Simulation summary

a free-standing (210) film of 3 cation layers cut from antipolar orthorhombic (Pbca) HfO2, indexed on a 10.0 × 5.2 × 5.0 Å cell, bare / r²SCAN+rVV10 (remark: not checked against measurements) / parent bulk phase energy with the monoclinic (P21/c) bulk set to zero: 24.0 meV per cation
Pca2_1 Hf$_{0.5}$Zr$_{0.5}$O$_{2}$ (011) slab in vacuum (8 cation layers), c-axis polarization, alternating hafnium and zirconium planes, H$_{2}$O uptake of 5 per 37 Å² per side / one-shot HSE06 on r²SCAN+rVV10 orbitals and geometries (remark: not checked against measurements) / parent bulk phase energy with the monoclinic (P21/c) bulk set to zero: 66.1 meV per cation
Pca2_1 ZrO$_{2}$ (101) slab in vacuum (6 cation layers), bulk polarization along c, pristine surfaces / r²SCAN+rVV10 (remark: not checked against measurements) / parent bulk phase energy with the monoclinic (P21/c) bulk set to zero: 34.8 meV per cation